First-principles data

We ran r2SCAN+U on γ-WFe<sub>2</sub>O<sub>6</sub> and found that its formation energy is -1.91 eV per atom.
We ran r2SCAN on titanium gallium carbide (Ti<sub>4</sub>GaC<sub>2</sub>) [Cmcm] and found that its formation energy is -0.81 eV per atom.
When TaCoNi<sub>2</sub> intermetallic [Amm2] is calculated with r2SCAN, the net magnetic moment is 0.00 μB per atom.
We ran HSE06 on sodium rhenium nitride (Na<sub>4</sub>ReN<sub>3</sub>) [Cc] and found that its theoretical least direct gap is 3.79 eV.
When the (210) surface of molybdenum iridium silicide (MoIrSi) [Pnma] is calculated with r2SCAN, the work function is 4.85 eV.
When HfMn intermetallic [Fd-3m] is calculated with r2SCAN, the bulk modulus is 99 GPa.
We ran r2SCAN on orthorhombic PtSi and found that its shear modulus is 77 GPa and its Young's modulus is 202 GPa.
When potassium niobium sulfide (KNbS<sub>2</sub>) [P6<sub>3</sub>/mmc] is calculated with r2SCAN+rVV10, the formation energy is -1.42 eV per atom.
When lanthanum nickel hydride (LaNi<sub>2</sub>H<sub>6</sub>) [P6/mmm] is calculated with r2SCAN, the density is 5.79 g/cm³, the energy above competing phases is -91 meV/atom, the cohesive energy is 3.49 eV/atom and the states at Fermi level is 0.09 per eV per atom.
When lithium calcium lanthanum hydride (LiCaLaH<sub>6</sub>) [P3] is calculated with r2SCAN, the volume is 11.2 Å³ per atom.
We ran r2SCAN on cadmium manganese sulfide (CdMnS<sub>2</sub>) [P3m1] and found that its theoretical band gap is 2.06 eV. In the lab, Mn0.5Cd0.5S (alloy) shows an optical gap of 2.24 eV (powder, direct-gap plot, (αhν)^2, diffuse reflectance Tauc plot).
We ran r2SCAN+rVV10 on the (332) surface of scandium carbide (Sc<sub>4</sub>C<sub>3</sub>) [I-43d] (remark: may be polar) and found that its surface energy is 2.31 J/m².
We ran r2SCAN+rVV10 on h-BN [P6<sub>3</sub>/mmc] and found that its net magnetic moment is 0.00 μB per atom.
When YNiSi3 [Cmmm] is calculated with r2SCAN, the formation energy is -0.71 eV per atom.
We ran r2SCAN on the (101) surface of lead zirconium oxide (PbZrO<sub>4</sub>) [I4<sub>1</sub>/a] and found that its surface energy is 1.08 J/m².
We ran r2SCAN on Rh<sub>2</sub>FeGa intermetallic [I4/mmm] and found that its largest atomic moment is 3.41 μB, its magnetisation is 0.98 T, its size of the spin polarisation at Fermi level is 49 % and its lead of parallel spins over the best other order is 129 meV per magnetic atom.
When FeIr<sub>8</sub> intermetallic [I4/mmm] is calculated with r2SCAN, the density is 20.98 g/cm³, the energy above competing phases is 38 meV/atom, the cohesive energy is 6.88 eV/atom and the states at Fermi level is 0.87 per eV per atom.
When Cu2MnSn [Fm-3m] is calculated with PBEsol, the shear modulus is 25 GPa and the Young's modulus is 70 GPa.
We ran r2SCAN on TiSb [P63/mmc] and found that its formation energy is -0.51 eV per atom.
We ran LDA on Ti3RhC2 [P63/mmc] and found that its shear modulus is 104 GPa and its Young's modulus is 272 GPa.
When La<sub>16</sub>Al<sub>13</sub> intermetallic [P-62m] is calculated with PBEsol, the shear modulus is 27 GPa and the Young's modulus is 68 GPa.
We ran r2SCAN on holmium gallium garnet (Ga<sub>5</sub>Ho<sub>3</sub>O<sub>12</sub>) (remark: 4f moments left out) and found that its net magnetic moment is 0.00 μB per atom.
We ran r2SCAN on Mg4HgS5 [I4/m] and found that its shear modulus is 46 GPa and its Young's modulus is 115 GPa.
We ran r2SCAN on Heusler SnZrCo<sub>2</sub> [Fm-3m] and found that its formation energy is -0.40 eV per atom.
We ran derived from the RPA on the volume (on r2SCAN's orbitals) on Ba<sub>2</sub>SiTe<sub>4</sub> [P2<sub>1</sub>/m] and found that its density by the RPA is 5.20 g/cm³. When Ba2SiTe4 (P21/m) is measured, the density is 5.2 g/cm³ (monoclinic, calculated from lattice parameters, X-ray).
When Y2SiS [I41/amd] is calculated with r2SCAN+rVV10, the net magnetic moment is 0.00 μB per atom.
When hafnium titanium nitride (Hf<sub>3</sub>TiN<sub>4</sub>) [R-3m] (bands: pbesol) is calculated with PBEsol+Gutzwiller, the mass enhancement by the Gutzwiller approximation is 1.03, the electronic heat capacity coefficient γ by the Gutzwiller approximation, per formula unit is 6.4 mJ/(mol K²) and the root-mean-square local moment along one axis by the Gutzwiller approximation, on the most magnetic site is 1.408 μB.
When the (01-12) surface of silver cadmium fluoride (Ag<sub>6</sub>CdF<sub>12</sub>) [R-3] is calculated with r2SCAN, the work function is 6.73 eV.
When MnFe4Ge6 [C2] is calculated with r2SCAN, the formation energy is 0.10 eV per atom.
When MoMnPt<sub>6</sub> intermetallic [P4/mmm] is calculated with r2SCAN, the shear modulus is 104 GPa and the Young's modulus is 274 GPa.
When nickel phosphide (Ni<sub>3</sub>P) [Pm-3m] is calculated with r2SCAN, the formation energy is -0.23 eV per atom. Measurements on Ni3P (tetragonal, I-4) find a formation enthalpy of -220.1 kJ/mol, or -0.5703 eV/atom (298 K).
When Ir4CuGa3 [I4/mmm] is calculated with r2SCAN, the formation energy is -0.35 eV per atom.